Calculated properties

hcp Ag (P63/mmc), at 1.5 GPa | EAM (force field) (remark: without LO-TO splitting) | highest optical phonon frequency at Γ 179 cm-1
Cs2HgO2 (I4/mmm) | DFT-PBEsol (remark: without LO-TO splitting) | highest optical phonon frequency at Γ 610 cm-1